First-principles data

ωB97M-V//ωB97X-D3(BJ) gives the neutral Br loss channel in DEA to gaseous NFBr2 leaving NFBr⁻ as a loosely bound complex (remark: not checked against measurements) a minimum energy thermochemically required for the reaction at 0 K of -0.86 eV.
CCSD(T)//ωB97X-D3(BJ) predicts that the gas-phase dissociative ionization e⁻ + SnMe(OMe) → Sn(OMe) + CH3⁺ + 2 e⁻ (remark: not checked against measurements) has a minimum energy thermochemically required for the reaction at 0 K of 12.30 eV.
PBE0-D3(BJ)//ωB97X-D3(BJ) gives the gas-phase dissociative ionization e⁻ + InCl2(NMe3) → InCl2⁺ + NMe3 + 2 e⁻ (remark: not checked against measurements) a minimum energy thermochemically required for the reaction at 0 K of 9.24 eV.
CCSD(T)//ωB97X-D3(BJ) gives the gas-phase dissociative ionization e⁻ + GeMeBr2 → GeMeBr⁺ + Br + 2 e⁻ (remark: not checked against measurements) a minimum energy thermochemically required for the reaction at 0 K of 10.71 eV.